Simulation summary

monoclinic Pt4ZrS5Se5 (#8), free-standing 2D crystal, 1 layer | rVV10 | mean electron effective mass: 0.56 electron masses
hexagonal BaBrI (#189) | LDA | mean electron effective mass: 0.54 electron masses
orthorhombic Nb3Sc6LiNa2N12 (#42) | r²SCAN (remark: doubtful) | mean electron effective mass: 0.55 electron masses
tetragonal In2BeSiN4 (#121) | PBEsol | mean electron effective mass: 0.19 electron masses
monoclinic HfGeN2O (#9) | LDA (remark: doubtful) | mean electron effective mass: 0.70 electron masses
triclinic Ga6In5AlO18 (#1) | PBEsol | mean electron effective mass: 0.33 electron masses
monoclinic RhBr3 (#12) | rVV10 | mean electron effective mass: 0.94 electron masses
CuAg2InTiSe4 (P-42m) | M06-SX | mean electron effective mass: 0.68 electron masses
rhombohedral CrCsTe2 (#166) | HSE06 | mean electron effective mass: 0.28 electron masses
orthorhombic ordered Na0.5Li0.5CN (#26) | r²SCAN (remark: doubtful) | mean electron effective mass: 2.73 electron masses
monoclinic ordered Ba0.5Sr0.5Tl2S2 (#10) | rVV10 | mean electron effective mass: 0.33 electron masses
rhombohedral CdAt2 (#166), free-standing 2D crystal, 1 layer | r²SCAN+D3(BJ) | mean electron effective mass: 0.41 electron masses
Tl2O (R-3m), sheet, 1 layer | rev-vdW-DF2 | mean electron effective mass: 0.14 electron masses
orthorhombic BiCa2KO5 (#71) | r²SCAN | mean electron effective mass: 0.59 electron masses
monoclinic VTaAg4P2O12 (#8) | PBEsol (remark: doubtful) | mean electron effective mass: 3.50 electron masses
hexagonal AlCaAsO (#186) | HISS (remark: doubtful) | mean electron effective mass: 0.30 electron masses
MgCd2Cl6 (C2/m), sheet, 3 layers | r²SCAN+D3(BJ) | mean electron effective mass: 0.44 electron masses
CsIF6 (R-3) | PBEsol | mean electron effective mass: 2.51 electron masses
tetragonal BiYO4 (#141) | r²SCAN+rVV10 | mean electron effective mass: 0.31 electron masses
rhombohedral LuOBr (#166), free-standing 2D crystal, 1 layer | r²SCAN+D3(BJ) | mean electron effective mass: 0.88 electron masses
orthorhombic ZnMg5GeO8 (#71) | PBEsol | mean electron effective mass: 0.33 electron masses
CsSrBiBr6 (P312) | HISS | mean electron effective mass: 0.96 electron masses
tetragonal PbHgMgSiP4 (#82) | mBJ (remark: doubtful) | mean electron effective mass: 0.52 electron masses
AgGaP2S6 (C2), sheet, 1 layer | rVV10 | mean electron effective mass: 0.39 electron masses